DFT results

formula, symmetry, functional, root-mean-square displacement of sulfur atoms along a at 298 K [Å], rms displacement of S along the b axis at 298 K [Å], "root mean square atomic displacement (S, ∥ c, 298 K) [Å]"
BaSm₂S₄ (barium samarium sulfide), Pnma, r2SCAN+rVV10, 0.098, 0.087, 0.095